beta-Si3N4 in P63/m, C substitutional on Si, C1 geometry, q = -2
functional: PBEsol at r2SCAN's lattice
remark: the defect has a further local mode, which wasn't calculated
mean C–N distance (defect C to 3 N neighbours): 1.500 Å

h-BN in P63/mmc, C on B's site, at the measured lattice, charge +1, D3h symmetry
functional: PBEsol
mean C–N distance (defect C to 3 N neighbours): 1.372 Å